Calculated properties

formula & symmetry & theory & result \\
\hline
rhombohedral Sc1 Se3 Sn1 & R-3 & r2SCAN+rVV10 & crystal density 5.05 g/cm3; E$_{coh}$ per atom 4.25 eV atom⁻¹ \\
hexagonal C2 Hf1 W1 & P6$_3$/mmc & r²SCAN & crystal density 14.35 g/cm3; signed distance to the hull of all other phases (positive above) 17 meV/atom; E$_{coh}$ per atom 8.03 eV atom⁻¹; density of states at the Fermi level 0.02 per eV per atom \\